First-principles data

According to AM05, rhombohedral Zn₅Se₂Te₃ (space group No. 160) has a formation enthalpy of -0.4 eV per atom.
At the DFT-PBEsol level, monoclinic LuScNb₂O₈ (space group No. 8) shows a formation enthalpy of -3.1 eV per atom.
At the WC level, orthorhombic Ca₂MgPAs (space group No. 36) shows a formation enthalpy of -1.1 eV per atom.
At the DFT (LDA) level, monoclinic Cd₂Sn₂As₃Sb (space group No. 5) shows a formation enthalpy of -0.1 eV per atom.
According to DFT-r2SCAN, SnSi9 (space group Imm2) has a formation enthalpy of 0.1 eV per atom.
According to DFT-r2SCAN, rhombohedral Zr₂GaN (space group No. 160) has a formation enthalpy of -1.3 eV per atom.
According to MS0, AgCu2Sn2 (space group P-6m2) has a formation enthalpy of 0.2 eV per atom.
At the OFR2 level, tetragonal VRuIr₆ (space group No. 123) shows a formation enthalpy of -0.2 eV per atom.
At the DFT-r2SCAN level, trigonal NbWSi₂C₄ (space group No. 156) shows a formation enthalpy of 0.0 eV per atom.
According to SCAN, cubic ZnTiIrGa (space group No. 216) has a formation enthalpy of -0.6 eV per atom.
According to BLYP, rhombohedral La₂CoNiO₆ (space group No. 148) (remark: doubtful: it includes the strain energy of another functional's geometry) has a formation enthalpy of -2.3 eV per atom.
According to PET-OMAD-S (machine-learned potential), tetragonal YZnIn₅ (space group No. 123) has a formation enthalpy of -0.2 eV per atom.
At the r²SCAN-L level, trigonal AuAgBr₆ (space group No. 149) shows a formation enthalpy of -0.3 eV per atom.
At the MS2 level, monoclinic B₄N₃P (space group No. 8) (remark: doubtful: it includes the strain energy of another functional's geometry) shows a formation enthalpy of -0.6 eV per atom.
At the DFT (LDA) level, monoclinic AlSeI (space group No. 12) (remark: doubtful: it includes the strain energy of another functional's geometry) shows a formation enthalpy of -0.9 eV per atom.
According to DFT-r2SCAN, orthorhombic Zn₇S₃Te₄ (space group No. 44) has a formation enthalpy of -0.7 eV per atom.
According to DFT (LDA), Nb2Co2GaBi (space group I-42d) (remark: doubtful: it includes the strain energy of another functional's geometry) has a formation enthalpy of -0.3 eV per atom.
At the DFT-r2SCAN level, AuAlSiSe4 (space group I-4) shows a formation enthalpy of -0.6 eV per atom.
According to PET-OMAD-S+D3(BJ) (machine-learned potential), monoclinic Ag₂Ga₂TeS₃ (space group No. 5) has a formation enthalpy of -0.4 eV per atom.
At the RPA@r²SCAN level, cubic RuAl₂ (space group No. 225) shows a formation enthalpy of -0.3 eV per atom.
According to DFT-r2SCAN, Mg2Zn5S7 (space group R3m) has a formation enthalpy of -1.2 eV per atom.
According to DFT-HSE06, tetragonal YAu₃P (space group No. 99) (remark: doubtful: it includes the strain energy of another functional's geometry) has a formation enthalpy of -0.5 eV per atom.
According to DFT-r2SCAN, trigonal HfMn₂Pt₉ (space group No. 164) has a formation enthalpy of -0.7 eV per atom.
At the DFT-PBEsol level, trigonal Ga₃AlP₂Sb₂ (space group No. 156) shows a formation enthalpy of -0.2 eV per atom.
According to DFT-r2SCAN, tetragonal ZnAl₂Se₄ (space group No. 82) has a formation enthalpy of -1.0 eV per atom.
At the r²SCAN+rVV10 level, monoclinic LuYTa₂O₈ (space group No. 3) shows a formation enthalpy of -3.6 eV per atom.
At the DFT-r2SCAN level, tetragonal Hf₄RhIn (space group No. 123) shows a formation enthalpy of -0.4 eV per atom.
At the DFT-HSE06 level, cubic Ti₃PbB (space group No. 221) shows a formation enthalpy of -0.4 eV per atom.
At the r²SCAN+D3(BJ) level, orthorhombic Ti₃InC (space group No. 65) shows a formation enthalpy of -0.6 eV per atom.
According to DFT-PBEsol, tetragonal IrNiGe (space group No. 129) has a formation enthalpy of -0.2 eV per atom.
At the DFT-r2SCAN level, tetragonal KCd₂InSe₄ (space group No. 121) shows a formation enthalpy of -0.9 eV per atom.
At the SevenNet-l3i5 (machine-learned potential) level, rhombohedral Cd₃Mg₂STe₄ (space group No. 160) shows a formation enthalpy of -0.7 eV per atom.